Calculated properties

polar orthorhombic (Pca21) ZrO2 with Y on 6.25% of the cation sites and compensating vacancies on 1.56% of the O sites, clamped to the polar phase's (111) plane at -2% biaxial strain, in its own lowest orientation, one quasi-random Zr30Y2O63 cell by HSE06 on r2SCAN+rVV10 geometries (remark: not checked against measurements) -> ΔE relative to the polar Pca2_1 film -0.5 meV per formula unit
proton bound to O at the 180° domain wall on (100) in tetragonal BaTiO3, a and b constrained to SrTiO3 substrate values, total defect charge q = +1, defect at x, y, z = (0, 0.5, 0.5) in the non-polar parent phase cell, one per 65 Å² of wall area, no bowing or kinks during wall motion by r2SCAN+rVV10 (remark: not checked against measurements; uncorrected for its images' field, which can attract the wall) -> migration barrier for the domain-wall step through the defect, easier direction 0.295 eV, migration barrier for the domain-wall step through the defect, harder direction 0.308 eV, overall activation energy for the domain wall to cross the defect, easier direction 0.308 eV, overall barrier to wall passage through the defect, higher-barrier direction 0.312 eV
the gas-phase dissociation TaO(NH2)2 → Ta(NH2)2 + O by B2GP-PLYP-D3(BJ)//ωB97X-D3(BJ) (remark: not checked against measurements) -> dissociation energy at 0 K 8.37 eV
W_2 cluster on α-cristobalite SiO2(101) with 4.9 Si-CH3 groups per nm², lowest total energy among the structures sampled, no cluster-surface reaction by r2SCAN+rVV10 (remark: this method missed its lab check; rests on an intact structure that is metastable against reacting with the surface) -> energy gain per atom on clustering of isolated adatoms (positive if clustering is favorable) 1.91 eV, binding energy of one atom to the rest of the adsorbed cluster, relative to an isolated adatom (positive if bound) 3.83 eV
boron nitride (BN) (space group F-43m), vanadium substitutional on B, charge-state-specific ground-state geometry by DD-r2SCAN (remark: not checked against measurements) -> (0/-) acceptor level above the valence band 5.94 eV, pressure dependence of the (0/-1) level above EV, d(ET − EV)/dP 9 meV/GPa, shift per unit pressure of the (0/-1) trap depth measured from the conduction band edge, EC − ET -5 meV/GPa
hexagonal lanthanum sesquioxide (space group P-3m1), missing O atom (V_O), O site, CN = 6 (La), d_avg = 2.73 Å, M = 0 μB (q = 0), 1 μB (q = -1) by DFT-HSE06 (remark: one charge is never the lowest (negative U); such values missed their lab check) -> energy released on relaxing charge state 0 from the equilibrium geometry of charge state -1 to its own 0.99 eV, Huang–Rhys factor S for relaxation in charge state 0 from the geometry of charge state -1 29, effective phonon energy at charge 0, 0/-1 configuration coordinate 28 meV, effective phonon energy at charge -1, 0/-1 configuration coordinate 26 meV
SiH4 + bare wurtzite ZnO(10-10) system, coverage 0.75 per nm², reacted: split into SiH3 (on O) and H (on Zn), 1 Si-H bond opened by r2SCAN+rVV10 (remark: not checked against measurements; other products may be lower) -> adsorption energy of the reacted state relative to the gas-phase molecule (negative if exothermic) -1.67 eV
an N dangling bond (backed by three Ga) with added H near the interface of SiO2 on the polar faces of Al0.25Ga0.75N, 1.1 Å into the Al0.25Ga0.75N from interface 2, the N face, (000-1), of Al0.25Ga0.75N against SiO2 by DFT-HSE06 (remark: one site in one model; a lower structure may be missing; this method missed its lab check) -> thermodynamic charge-state transition energy (+1/0) from the valence band top of Al0.25Ga0.75N 0.39 eV